DFT results

tetragonal Co4Ga3Ge (space group P4/mmm) was studied in DFT-r2SCAN, where its frequency of the lowest Γ-point optical mode (negative values denote imaginary frequencies) equals 71.08 cm⁻¹.